With ωB97M-V/SMD//B3LYP-D4 with no outer waters, we obtain for aqueous [ZrCl(OH)2(H2O)3]⁺ (distorted octahedral, singlet) an IAO charge on Zr of 1.65 e, a Cl ligand charge (IAO) of -0.51 e, a ⟨q_IAO⟩ of the OH ligands of -0.37 e, an average intrinsic atomic orbital (IAO) charge per coordinated water molecule of 0.20 e and an IAO charge on the most positive H of 0.449 e.
With r2SCAN+rVV10, we obtain for polar orthorhombic (Pca21) ZrO2 with La on 12.5% of the cation sites and Ta on 12.5% of the cation sites (stress-free, one quasi-random Zr24La4Ta4O64 cell, uniform polarization reversal through the tetragonal structure) (remark: the polar phase is strongly distorted) a mean displacement of the anion sublattice relative to the cation sublattice of 0.429 Å and an effective charge per anion over the polarisation reversal path of -1.98 e.
Calculations on the 6 Zn atoms in amorphous In-Ga-Zn oxide (In:Ga:Zn = 10:1:1) (defect-free, quenched sample 4) with r2SCAN meta-GGA (remark: not checked against measurements; a learned potential made the glass) yield a width (standard deviation) of the distribution of initial-state 1s shifts over zinc atoms of 0.19 eV, an initial-state min(EB) − ⟨EB⟩ for Zn 1s of -0.27 eV and a highest initial-state Zn 1s core-level shift (CLS) with respect to the atoms' mean binding energy of 0.28 eV.
With rev-vdW-DF2, we obtain for cyclo[C(CH(CH₃)₂)CH₂CH₂CH(CH₃)CH₂CH₂](ads) on Ru(101̄5) a shortest adsorbate-to-substrate C–Ru bond distance of 2.15 Å, a shortest adsorbate-to-substrate H–Ru bond distance of 1.77 Å, a longest carbon-carbon bond length in the adsorbate of 1.53 Å and a length of the C–H bond in the adsorbed state of 1.27 Å.
With RPBE//rev-vdW-DF2, we obtain for the reaction Zn(Me-amd)(C2H5)* → Zn(Me-amd)* + C2H5* on Ir(111) (Me-amd: N,N'-dimethylacetamidinate) (remark: an earlier saddle may be higher) an activation barrier relative to the adsorbed reactant of 0.46 eV and a saddle-point energy with respect to the gaseous reactant of -0.11 eV.
Calculations on HfO₂:Ce (Pca2₁, Ce on 9.38% of cation sites) (σ = 0, Hf₂₉Ce₃O₆₄ SQS (one configuration), homogeneous P reversal through Pbcm, O anions traversing the metal planes) with DFT-LDA (remark: not checked against measurements) yield a switching barrier Eb of 160.5 meV per formula unit, an energy offset of the reversed-polarization state from the starting state, without dopant migration of -0.3 meV per formula unit and a spontaneous polarisation along c, taken as half the switched charge of 70.5 μC cm⁻².
With PBEsol + transition-state theory with r2SCAN vibrations, we obtain for Zr₂Si (I4/mcm) (Zr excess of 0.2 at.%) (remark: the same calculation in r2SCAN missed its lab check on diffusion in compounds; a lower path may exist) a diffusion activation energy Q of Si in the c direction at 300 °C (net atomic transport, not tracer) of 2.03 eV, a log₁₀(Dc / cm² s⁻¹) for net Si transport at 100 °C (non-tracer) of -31.1, a log₁₀(Dc / cm² s⁻¹) for net Si transport at 300 °C (non-tracer) of -21.4 and a log₁₀(Dc / cm² s⁻¹) for net Si transport at 400 °C (non-tracer) of -18.8.
Calculations on the reaction SiHN(CH3)2* → SiN(CH3)2* + H* on Si-terminated ZrSi2(021) (axes c < a < b) with harmonic transition-state theory on rev-vdW-DF2 (remark: this method missed its lab check on barriers) yield a log10(k1/s⁻¹), forward step, T = 200 °C of 11.3, a log10(k1/s⁻¹), forward step, T = 300 °C of 11.7, a log10(k1/s⁻¹), forward step, T = 400 °C of 12.0 and a base-10 logarithm of the per-site reverse rate constant in s⁻¹ at 300 °C and unit coverages of 5.4.
Calculations on F on O's site in amorphous InGaZnO4 of low density (4.75 g/cm³) (at an O site originally bonded to Ga at 1.83 Å, In at 2.10 Å, In at 2.21 Å, Fermi level at the conduction band minimum, against ½F2 and ½O2) with HSE06 hybrid DFT (remark: a learned potential made the glass; not checked against measurements; one site in one model) yield an E^f (q = +1) of -0.49 eV.
Calculations on tricarbonyl(trimethylenemethane)ruthenium adsorbed on OH-terminated 4H-SiC(0001) (one OH per surface Si atom) (supercell area of 0.98 nm²) with transition-state theory on r2SCAN+rVV10 (remark: not checked against measurements; on the hexagonally stacked one of this polytype's two terraces) yield a log10 of the rate coefficient for molecular desorption in s⁻¹ at 150 °C of 12.3.
Calculations on Al(C2H5)2F adsorbed on Al-terminated RuAl(100) with detailed balance with unit sticking on RPBE//rev-vdW-DF2 (remark: the same calculation in rev-vdW-DF2 missed its lab check on binding energies) yield a log10(k_des/s⁻¹) at 200 °C of 8.8, a log10(k_des/s⁻¹) at 300 °C of 10.5 and a log10(k_des/s⁻¹) at 400 °C of 11.7.
Calculations on amorphous indium gallium oxide (In:Ga = 1:5 in atomic ratio) with interstitial chlorine (at a site hosting a chloride anion at q = -1, Cl coordinated to Ga (2.38 Å) and In (2.70 Å), EF = EC, ½Cl₂ reference) with HSE06 (relaxed in HSE06) (remark: a learned potential made the glass; not checked against measurements; one site in one model) yield an E^f (q = -1) of -0.62 eV.
With r2SCAN ΔSCF on r2SCAN+rVV10 geometries, we obtain for a C atom (in a molecule with no bond to the surface; bonded to 3 H and N; one of 4 alike) of intact adsorbed SiMe2(NMe2)2 on amorphous SiO₂ with 4.1 OH groups/nm² (at a coverage of 0.69/nm²) (remark: not checked against measurements; one small patch, and a learned potential made the glass; the surface is metastable, as it has a lower form) a C 1s binding energy shift relative to C bonded to 3 H and one N in gas-phase SiMe2(NMe2)2 of 0.35 eV, an initial-state C 1s binding-energy shift vs. C bound to 3 H and N in gas-phase bis(dimethylamino)dimethylsilane of 1.01 eV and a C 1s ΔEB, final-state part (ref. C bonded to 3 H and 1 N in SiMe2(NMe2)2 gas) of -0.66 eV.
With scalar-relativistic r2SCAN, we obtain for the isolated neutral Fe–Te diatomic system (lowest electronic state found, head-on collision, vs. center-of-mass energy) (remark: not checked against measurements) a r_min(E = 1000 eV) of 0.618 Å and a r_min(E = 3000 eV) of 0.4441 Å.
With ωB97M-V/SMD//B3LYP-D4, we obtain for HF-induced Ge-H cleavage in GeH₂(GeH₃)-H (Ge cluster model, aqueous) (3 more waters included explicitly, 1 mol dm⁻³ etchant, proceeds directly with no adduct) (remark: this method missed its lab check) a ΔG of the reactant complex vs. separated reactants (25 °C) of 29.1 kJ/mol, a ΔG(separated reactants → TS) at 25 °C for Ge–H rupture accompanied by Ge–F formation and 4 H transfers of 145.2 kJ/mol and a Gibbs free energy change from the separated reactants to the product complex at 25 °C of 13.0 kJ/mol.
Calculations on the fcc Cu(111) / δ-Ni2Si(010) junction (bottom layer named first, 20:3 surface-cell coincidence, residual strain ≤ 2.3%, close-packed rows at 1° to those of the preceding crystal) with r2SCAN meta-GGA (remark: this method missed its lab check; an idealized interface) yield a work of adhesion between lower Cu and upper Ni₂Si of 3.07 J m-2.